alpha-GaAsO4 in P3121, no. 152, +1.5% (11-20) biaxial strain by PBE (remark: doubtful) → hole effective mass (harmonic mean over directions) 3.485 m0
La2TiO5 in Pnma, +2% biaxial strain in the (001) plane, other dimensions held by PBEsol → hole effective mass (harmonic mean over directions) 2.718 m0, strain energy 10.32 meV per atom, average in-plane stress (tensile positive) 5.237 GPa
HfZrO4 in Pc, no. 7 by PBEsol (remark: doubtful) → hole effective mass (harmonic mean over directions) 2.630 m0
ScAl3N4 in Pm-3m, no. 221 by rSCAN → hole effective mass (harmonic mean over directions) 0.431 m0
KI in Fm-3m, no. 225, pressurized to 4.5 GPa by PBEsol → hole effective mass (harmonic mean over directions) 0.718 m0
Ge2SSe in Pmn21 by LDA → hole effective mass (harmonic mean over directions) 0.307 m0, polycrystalline shear modulus in the Voigt-Reuss-Hill approximation 28.22 GPa, Hill-averaged Young's modulus 68.96 GPa, Poisson's ratio from the Hill-averaged bulk and shear moduli 0.222
GeSi4C5 in R3m, no. 160 by PBE → hole effective mass (harmonic mean over directions) 0.593 m0
Ga2Al5BN8 in P3m1, no. 156 by PW91 → hole effective mass (harmonic mean over directions) 0.723 m0
calcite CaCO3 in R-3c, +0.8% biaxial strain in the (0001) plane by r2SCAN → hole effective mass (harmonic mean over directions) 2.716 m0, strain energy 0.578 meV per atom, average in-plane stress (tensile positive) 1.130 GPa
Mo2S3Te in Imm2, no. 44, +1.6% [100] uniaxial strain, lateral dimensions fixed by LDA → hole effective mass (harmonic mean over directions) 1.824 m0
Fe2GeS2Se in Pc, -1.6% uniaxial strain along [001] by GLLB-SC → hole effective mass (harmonic mean over directions) 0.529 m0
MgZnO2 in P4/mmm, no. 123, uniaxial strain ε = -1% along [100] by LDA (remark: doubtful) → hole effective mass (harmonic mean over directions) 0.731 m0
TlNbO4 in Cmmm, no. 65 by PBEsol → hole effective mass (harmonic mean over directions) 2.139 m0, polycrystalline shear modulus in the Voigt-Reuss-Hill approximation 53.07 GPa, Hill-averaged Young's modulus 142.9 GPa
Ta3NbO10 in Pmm2, +1% biaxial strain in the (100) plane by PBE → hole effective mass (harmonic mean over directions) 1.922 m0, strain energy 3.269 meV per atom, average in-plane stress (tensile positive) 4.329 GPa
Pb2ZrTiO6 in P4/mmm, no. 123, pressurized to 4.5 GPa by LAK → hole effective mass (harmonic mean over directions) 0.474 m0
HgBe3S2Se2 in Pmm2, +1% biaxial strain in the (010) plane by r2SCAN (remark: doubtful) → hole effective mass (harmonic mean over directions) 0.686 m0